First-principles data

HfZrPtP in P21/m, monoclinic; PBE; E_f: -1.1 eV per atom
BiSb3Te6 in R3m, rhombohedral, -1% biaxial strain parallel to (0001); SevenNet-0+D3(BJ) (machine-learned potential); energy difference ΔE with respect to the unstrained lattice: 0.955 meV per atom; mean in-plane stress σ∥ (positive = tensile): -0.492 GPa
HfTa2WC4 in R3m, rhombohedral, (0001) in-plane biaxial strain of -3%, no out-of-plane cell relaxation; MACE-MPA-0 (machine-learned potential); energy difference ΔE with respect to the unstrained lattice: 57.36 meV per atom; mean in-plane stress σ∥ (positive = tensile): -29.41 GPa
Sc2Ru3Cu3C2 in Pmmm; PET-MAD-S 1.6 (machine-learned potential); volume: 13 Å³/atom
Zn2BiBr in R3m; LDA; volume: 29 Å³/atom
Ga5AlAs6 in P3m1, +1.6% uniaxial strain along [1-100], other dimensions held; GFN1-xTB (tight binding); energy difference ΔE with respect to the unstrained lattice: 1.710 meV per atom; σ (uniaxial, tension positive): 1.502 GPa
HfPd4AuZn2 in R-3m, rhombohedral; LDA; density of states within about 0.2 eV of the Fermi energy: 0.499 states/eV per atom
L10 PtPd, -1% biaxial strain parallel to (001); PBEsol (remark: without LO-TO splitting); maximum zone-center phonon frequency (no LO-TO splitting): 215 cm⁻¹